DFT results

| Compound | Symmetry | System | Functional | Remark | Isotropic ⁴⁷Ti hyperfine coupling a [MHz] | Axial ⁴⁷Ti hyperfine coupling b (A∥ = a + 2b) [MHz] |
|---|---|---|---|---|---|---|
| anatase TiO2 | I41/amd | Mg on Ti's site next to N on O's site, charge 0, spin 1/2, about Cs symmetry, nucleus: Ti with 6 O at 1.90 to 1.97 Å, 4.5 Å from the atom with the most spin, mean of 2 alike | r2SCAN on HSE06 geometries | in a test radical the isotropic part was over 25% off the all-electron value | -0.67 | -0.11 |